Simulation summary

amorphous indium zinc oxide with an atomic In:Zn ratio of 5:1, O atom (neighbours Zn at 1.88 Å (which has 4 O), In at 2.02 Å (5 O), In at 2.08 Å (6 O); 3.49 Å from the defect) at an O vacancy (charge +2; the missing O was bonded to 4 In; nearest metals In at 2.3 Å, In at 2.7 Å, In at 2.7 Å, In at 2.9 Å and In at 3.5 Å), 1 eV smearing, energy calibration from the experimental ZnO peak position by r2SCAN with a full core hole (remark: such values missed their lab check; a learned potential made the glass; includes a lasting rearrangement of the glass) => O K-edge NEXAFS peak position (5th of 5) 546.9 eV
InGaZnO₄ (amorphous, quench rate = 270 K/ps), O atom (neighbours Zn at 1.93 Å (which has 3 O), Zn at 2.02 Å (4 O), In at 2.10 Å (5 O), In at 2.25 Å (6 O); 2.25 Å from the defect) at an O vacancy (charge +2; the missing O was bonded to 1 In and 3 Zn; nearest metals Zn at 1.9 Å, Zn at 2.1 Å, In at 2.6 Å, Zn at 2.9 Å and Ga at 3.3 Å), 1 eV smearing, energy calibration from the experimental ZnO peak position by r2SCAN with half a core hole (remark: such values missed their lab check; a learned potential made the glass; includes a lasting rearrangement of the glass) => O K-edge NEXAFS peak position (5th of 5) 542.4 eV
amorphous indium gallium oxide with an atomic In:Ga ratio of 3:1, O atom (neighbours In at 2.06 Å (which has 5 O), In at 2.14 Å (5 O), In at 2.14 Å (5 O)), defect-free quenched configuration #8, spectral broadening 1 eV, measured ZnO peak used as the energy calibration standard by LAK with a full core hole on r2SCAN geometries (remark: such values missed their lab check; a learned potential made the glass) => O K-edge NEXAFS peak position (5th of 5) 546.5 eV
amorphous indium gallium zinc oxide with an atomic ratio of In:Ga:Zn = 3:1:2, O atom (neighbours Zn at 2.02 Å (which has 4 O), Zn at 2.02 Å (4 O), In at 2.08 Å (5 O), In at 2.10 Å (5 O); 2.67 Å from the defect) at an O vacancy (charge +2; the missing O was bonded to 4 In; nearest metals In at 2.0 Å, In at 2.3 Å, In at 2.4 Å, In at 2.4 Å and Ga at 3.3 Å), 1 eV smearing, energy calibration from the experimental ZnO peak position by r2SCAN with half a core hole (remark: such values missed their lab check; a learned potential made the glass; includes a lasting rearrangement of the glass) => O K-edge NEXAFS peak position (5th of 5) 543.3 eV
amorphous indium gallium oxide with an atomic In:Ga ratio of 1:5, O atom (neighbours Ga at 1.90 Å (which has 4 O), Ga at 1.98 Å (4 O), Ga at 2.01 Å (4 O); 1.87 Å from the defect) at an O vacancy (charge +2; the missing O was bonded to 3 Ga; nearest metals Ga at 1.8 Å, Ga at 1.9 Å, Ga at 3.3 Å, Ga at 3.5 Å and Ga at 3.6 Å), 1 eV smearing, energy calibration from the experimental ZnO peak position by LAK with a full core hole on r2SCAN geometries (remark: such values missed their lab check; a learned potential made the glass; includes a lasting rearrangement of the glass) => O K-edge NEXAFS peak position (5th of 5) 546.4 eV
amorphous indium gallium zinc oxide with an atomic ratio of In:Ga:Zn = 1:4:1, O atom (neighbours Ga at 1.87 Å (which has 4 O), Ga at 1.91 Å (6 O), In at 2.02 Å (4 O)), defect-free quenched configuration #6, spectral broadening 1 eV, measured ZnO peak used as the energy calibration standard by r2SCAN with a full core hole (remark: such values missed their lab check; a learned potential made the glass) => O K-edge NEXAFS peak position (5th of 5) 543.7 eV